Task: estimate the HSE06-D3(BJ)//r²SCAN+rVV10 result for the etch step (*Si)SiI3 + I(g) → *Si• + SiI4(g) (I• breaking the last Si-Si back bond) on Si(111) with one H bonded to every outermost Si atom (in-plane supercell area: 1.15 nm2) (remark: not checked against measurements; without the halogen atom's spin-orbit coupling).
Answer: adsorption energy before reaction (negative if bound) -0.70 eV and net reaction energy including product desorption, relative to the separated reactants 0.13 eV

Task: estimate the RPBE//r²SCAN+rVV10 result for the etch step (*O)2SiCl2 + HF(g) → (*O)SiCl2F + *OH (HF breaking the Si-O back bond; once the site has reacted with 1 HCl) on α-cristobalite SiO2(101) with 4.9 single silanols per nm² (1.63 nm² cell) (remark: not checked against measurements).
Answer: reactant adsorption energy (negative if bound) -0.34 eV, product energy relative to the separated reactants 0.28 eV and reaction energy ΔE at the best site identified (product minus isolated reactants) -0.45 eV